First-principles data

nitrogen substituting for oxygen near the interface of amorphous Al2O3 on amorphous InGaZn4O7, site in the amorphous InGaZn4O7 film, 2.2 Å off interface 1, CN = 4 (Zn) by hybrid DFT (HSE06) (remark: one site in one model; includes a wider rearrangement of the stack; this method missed its lab check) => vertical level above valence band of amorphous InGaZn4O7 (charge +5 to +4) 2.58 eV, relaxation energy after the vertical transition (charge +5 to +4) 1.43 eV, vertical level above valence band of amorphous InGaZn4O7 (charge +4 to +5) -0.30 eV, relaxation energy after the vertical transition (charge +4 to +5) 1.46 eV, mass-weighted displacement ΔQ between the charge states (+5/+4) 4.5 amu^½ Å